RhPd2Sn2 (space group Cmc21) | DFT-r2SCAN | nearest neighbours (Rh–Sn): 2.67 Å | nearest neighbours (Pd–Sn): 2.70 Å
Mg2Pd5Al (space group Pbam) | DFT-r2SCAN | nearest neighbours (Pd–Al): 2.54 Å | nearest neighbours (Mg–Pd): 2.67 Å